DFT results

According to rev-vdW-DF2, the band of the bend of OH bonded to Si (mixed with the motion of the slab's own bonds; one mode per cell) at the reacting site before the step O-HfCl3* + H → O-HfCl2* + HCl (earlier: HfCl4 binds at O-H and loses Cl as HCl) on α-cristobalite SiO2(101) with 4.9 single silanols per nm² (1.6 nm² cell) (remark: not checked against measurements; less sure, as it couples to atoms that were held) has an absolute IR intensity A per cell (E-field perpendicular to the surface) of 39 km/mol.
According to r²SCAN with HSE06 band edges, a calcium dopant on an aluminum site in ordered Sc0.125Al0.875N (Cm) (ordered alloy, 2a site coordinated by 4 N at an average distance of 1.91 Å, under the growth conditions most favorable for this defect, Δμ_Ca = -1.15 eV and Δμ_Al = -2.23 eV relative to the elemental phases) (remark: the host itself is unstable; the chemical potentials are unsure; not converged with the cell's size; an unsure finite-size correction; not checked against measurements) has an energy of formation for net charge +3 with the electron chemical potential at the VBM of 3.12 eV.
At the r²SCAN-D4//ωB97X-D3(BJ) level, the gas-phase dissociative ionization e⁻ + SiCl3(NMe2) → SiCl3 + NMe2⁺ (rearranged) + 2 e⁻ (remark: not checked against measurements) shows a thermochemical threshold at 0 K of 9.76 eV.
According to r2SCAN, interstitial sulfur in TiSi2 (Fddd) (alternative low-energy site, S kicks out a host Si atom and occupies its site, coordinated by 5 Ti and 6 Si, 0.04 Å from the nearest ideal Si position, with host Si displaced off-lattice) has a minimum S-Ti distance of 2.47 Å and a minimum S-Si distance of 2.63 Å.
At the HSE06-D3(BJ)//r²SCAN+rVV10 level, the etch step PF3(g) → F (on 1 Ga) + PF2 (on 1 Ga and 1 N), with the surface's Ga-N formed, and Ga-N parted (PF3 breaking its P-F bond) on (10-10) face of GaN with no preadsorbed species (cell area 0.99 nm²) shows a theoretical electronic gap of the starting thin slab model, counting surface states of 2.82 eV, a slab HOMO energy vs. vacuum before the reaction step of -6.32 eV, a vacuum-referenced lowest unoccupied eigenvalue of the slab prior to the step of -3.50 eV and a theoretical HOMO–LUMO gap of the thin slab with the reaction products adsorbed, including surface states of 2.96 eV.
At the ωB97M-V/C-PCM//B3LYP-D4 level, the aqueous cleavage of the Si-O bond of Si(OSiH3)2(O⁻)-OSiH3 (a cluster model of SiO2 in an alkali) by HF (3 extra explicit H2O, [etchant] = 1 M, associative pathway) (remark: this method missed its lab check) shows a maximum Gibbs energy rise from the reactants or any minimum to a later transition state at 25 °C of 44.4 kJ mol⁻¹ and a log10 of the Eyring rate constant per bond (s⁻¹) at 25 °C and 1 M etchant of 5.0.
At the r²SCAN molecular dynamics level, the recoil ejection of F from the surface of F-substituted a-HfO2 that started with 6.7 OH per nm², with 3.3 F per nm² replacing OH (9.932 eV F recoil perpendicular to and away from the surface, site 1.93 Å below the outermost atom, 2 F–Hf surface bonds, cell area 1.19 nm², 0 K, one run) (remark: the fragment may still share charge with the slab where its flight was stopped; a learned potential made the glass) shows a spin moment inside the atomic spheres of the fluorine at 5.42 fs of 0.00 μB, a spin moment inside the atomic spheres of the fluorine at 11.14 fs of 0.00 μB, a spin moment inside the atomic spheres of the fluorine at 16.38 fs of 0.00 μB, a spin moment inside the atomic spheres of the fluorine at 23.51 fs of 0.00 μB, a spin moment inside the atomic spheres of the fluorine at 31.67 fs of 0.00 μB and a spin moment inside the atomic spheres of the fluorine at 39.13 fs of 0.00 μB.
According to HISS, a tellurium dopant on an oxygen site in α-Al2O3 (μ_tot(q = +5) = 1 μB, μ_tot(q = +4) = 0 μB, q = +4 in a metastable atomic configuration) (remark: it has rearranged away from the named sites; an unsure charge correction; such values missed their lab check) has an E_em^vert (e⁻ capture, initial q = +5) of 5.61 eV, a vertical optical ionization energy, electron to the conduction band, initial charge state +4 of 8.38 eV, a vertical PL energy, valence band hole captured by the defect at q = +4 of 1.07 eV and a vertical photoionization energy for hole emission from charge state +5 of 3.83 eV.
At the rev-vdW-DF2//r²SCAN+rVV10 level, CF4 adsorbed on Ge(100)-(2×1), with one Cl on each dimer atom (coverage 0.78 per nm², intact) (remark: not checked against measurements) shows an electronic adsorption energy ΔE_ads, exothermic negative of -0.10 eV.
At the r²SCAN ΔSCF level, a metal with a share of the trapped electrons at interstitial H (charge -1; with two electrons trapped on metals) in In-Ga-Zn oxide (amorphous, 2:3:1 metal atomic ratio) (remark: not checked against measurements; a learned potential made the glass; some sites may ionize in a larger cell; some sites include a lasting rearrangement of the glass; most sites are probably less stable than at charge +1) shows a site-to-site variation (1σ) in the Zn 2p core-level shift across the 4 sites where the atom in question is Zn of 0.40 eV.
At the PBEsol level, the band of the symmetric N-C stretch of CH3 bonded to N (one mode per cell) at the reacting site after the step SiMe3(NMe2) → SiMe3* + NMe2* on adsorbate-free monoclinic ZrO2(-111) (1.3 nm² surface cell) (remark: not checked against measurements; the product may have lower forms; rough, from few k-points) shows an infrared band strength per cell, summed over the two in-plane axes of 29 km/mol.
At the harmonic transition-state theory on RPBE//rev-vdW-DF2 level, the reaction Mo(CH2CHCH2)Cp(CO)2* → Mo(CH2CHCH2)(CO)2* + (Cp)* on Mo(110) precovered with 4.6 O per nm² (supercell area of 1.75 nm²) (remark: the barrier may be too high, as the path starts above the reactants' lowest state; DFT didn't follow the whole path; may be too fast, as any rise to the separated fragments isn't counted) shows a log10 of the forward rate constant in s⁻¹ at 200 °C of -12.0, a log10 of the forward rate constant in s⁻¹ at 300 °C of -7.5 and a log10 of the forward rate constant in s⁻¹ at 400 °C of -4.4.